intermetallic TiTaMo2 (Imm2), biaxial ε_∥ = +3%, (100) plane
functional: SevenNet-0 (machine-learned potential)
volume: 16.9 Å³/atom